Simulation summary

hexagonal Ir2FeB (space group P63/mmc, hexagonal), (10-11) face / DFT (r2SCAN) / work function: 5.13 eV
SiTe2Se2 (space group P31) / r²SCAN+rVV10 / density: 4.26 g/cm³ / energy above competing phases: 71 meV/atom / cohesive energy: 3.28 eV/atom
CaGeO4 (space group P1) / DFT (r2SCAN) / density: 3.44 g/cm³ / energy above competing phases: 68 meV/atom / cohesive energy: 4.94 eV/atom
trigonal WPtSe4 (space group P312, trigonal) / r²SCAN+rVV10 / volume: 21.3 Å³ per atom
hexagonal HfAuBiTe4 (space group P63mc, hexagonal) / r²SCAN+rVV10 / formation energy: -0.41 eV per atom
SnS3 (space group P-3) / r²SCAN+rVV10 / formation energy: -0.36 eV per atom
tetragonal GaIn2Hf3 (space group P4/mmm, tetragonal) / DFT (r2SCAN) / density: 11.42 g/cm³ / energy above competing phases: 49 meV/atom / cohesive energy: 4.78 eV/atom / states at Fermi level: 0.54 per eV per atom
cubic ThFe12O20 (space group F23, cubic) / r²SCAN+U / density: 4.19 g/cm³ / energy above competing phases: 216 meV/atom
cubic MgNa6Si8 (space group Pa-3, cubic) / DFT (r2SCAN) / formation energy: 0.00 eV per atom
Ti4Mn3Fe (space group Im-3m) / DFT (r2SCAN) / density: 6.19 g/cm³ / energy above competing phases: 11 meV/atom / cohesive energy: 4.28 eV/atom / states at Fermi level: 0.88 per eV per atom
monoclinic HB3O5 (space group P21, monoclinic), (100) face / DFT (r2SCAN) / surface energy: 0.35 J/m²
Cu4OSe (space group Cmc21) / r²SCAN+rVV10 / density: 6.49 g/cm³ / cohesive energy: 3.90 eV/atom
trigonal YSi5 (space group P-3m1, trigonal) / DFT (r2SCAN) / calculated band gap: 0.00 eV
monoclinic PbTl5Si3 (space group P21/m, monoclinic) / DFT (r2SCAN) / energy above competing phases: 33 meV/atom / states at Fermi level: 0.32 per eV per atom
monoclinic Rb12GaGe4NbS18 (space group Cm, monoclinic) / r²SCAN+rVV10 / volume: 30.3 Å³ per atom
orthorhombic Al2BaGe (space group Pnma, orthorhombic) / DFT (r2SCAN) / volume: 24.9 Å³ per atom
hexagonal NiV2SbPo (space group P-6m2, hexagonal) / DFT (r2SCAN) / calculated band gap: 0.00 eV
AsSe2 (space group P21) / DFT (r2SCAN) / electronic permittivity by r2SCAN: 10.20
monoclinic Ti2CO2 (space group Cm, monoclinic) / r²SCAN+rVV10 / calculated band gap: 0.00 eV
monoclinic RuLu2O6 (space group Pc, monoclinic) / DFT (r2SCAN) / density: 8.25 g/cm³ / energy above competing phases: 43 meV/atom / cohesive energy: 6.10 eV/atom
triclinic CsTe3I (space group P-1, triclinic) / DFT (r2SCAN) / formation energy: -0.68 eV per atom
tetragonal Ca4SiO2 (space group P4mm, tetragonal) / DFT (r2SCAN) / density: 2.74 g/cm³ / energy above competing phases: 42 meV/atom / cohesive energy: 4.72 eV/atom / states at Fermi level: 0.09 per eV per atom
BaTiIrO6 (space group P312) / hybrid DFT (HSE06) / calculated least direct gap: 2.04 eV
tetragonal AlDy2KO5 (space group I4/mcm, tetragonal) / DFT (r2SCAN) / density: 6.83 g/cm³
cubic AlIn3Cu8Ti4 (space group Pm-3m, cubic) / DFT (r2SCAN) / bulk modulus: 134 GPa
Gd2Nb2O7 (space group Fd-3m) / r²SCANh (remark: the magnetic order is undecided) / magnetic moment: 0.00 μB per atom
trigonal Cr2ScAs2 (space group P-3m1, trigonal) / r²SCAN+rVV10 (remark: the magnetic order is undecided) / largest atomic moment: 2.94 μB / magnetisation: 0.00 T / size of the spin polarisation at Fermi level: 22 %
tetragonal Ba2Rb2OTe2 (space group I4/mmm, tetragonal) / hybrid DFT (HSE06) / calculated band gap: 3.37 eV
monoclinic Fe2O3 (space group Pc, monoclinic) / r²SCAN+U / magnetic moment: 0.50 μB per atom; vs experiment: Fe2O3 (γ): saturation moment per atom 0.48 μB (0 K)
rhombohedral RuCu2O3 (space group R-3m, rhombohedral) / DFT (r2SCAN) / density: 7.10 g/cm³ / energy above competing phases: 218 meV/atom / cohesive energy: 4.40 eV/atom / states at Fermi level: 0.46 per eV per atom
orthorhombic VOI (space group Pmmn, orthorhombic) / hybrid DFT (HSE06) / calculated band gap: 1.69 eV
monoclinic NbTiAs2 (space group P21/m, monoclinic) / DFT (r2SCAN) / bulk modulus: 132 GPa